{"formula": "Sn5Ge4Si3", "sg": "P3m1", "case": "Mn substituting for Si (next to 3 Ge and 1 Sn), 1 in 9", "xc": "DFT-HSE06", "computed energy gap between occupied and unoccupied states [eV]": 0.000, "highest spin magnetic moment among all atomic sites [μ_B]": 4.353}
{"formula": "tetragonal strontium lutetium oxide", "sg": "I41/amd", "case": "N-for-O substitution, 1 out of 16", "xc": "DFT-HSE06", "computed energy gap between occupied and unoccupied states [eV]": 2.324, "M_tot per cell [μ_B]": 1, "highest spin magnetic moment among all atomic sites [μ_B]": 0.561}
{"formula": "monoclinic GaInSb2", "sg": "Pm", "case": "neutral Sb-site vacancy (site 1 of 6), 24 atoms per supercell", "xc": "DFT-HSE06", "computed energy gap between occupied and unoccupied states [eV]": 0.000}
{"formula": "orthorhombic Ga7InSb8", "sg": "Pmm2", "xc": "DFT (LDA)", "computed energy gap between occupied and unoccupied states [eV]": 0.026}
{"formula": "y-yttrium disilicate", "case": "W-for-Y substitution, 1 out of 8", "xc": "optB88-vdW", "computed energy gap between occupied and unoccupied states [eV]": 1.438}
{"formula": "tetragonal double perovskite barium holmium tantalate", "xc": "DFT-HSE06", "computed energy gap between occupied and unoccupied states [eV]": 5.142, "highest spin magnetic moment among all atomic sites [μ_B]": 3.927}
{"formula": "monoclinic scandium dioxide", "sg": "C2/m", "case": "As-for-O substitution (next to 4 Sc), 1 out of 16", "xc": "DFT-PBEsol", "computed energy gap between occupied and unoccupied states [eV]": 0.487}
{"formula": "HfCrRuAl", "sg": "F-43m", "case": "neutral Al vacancy, 32-atom cell", "xc": "DFT-HSE06", "remark": "doubtful: the moment doesn't fit the electron count, so bands are partly filled on this k-mesh", "computed energy gap between occupied and unoccupied states [eV]": 0.000, "M_tot per cell [μ_B]": 25.5, "highest spin magnetic moment among all atomic sites [μ_B]": 3.522}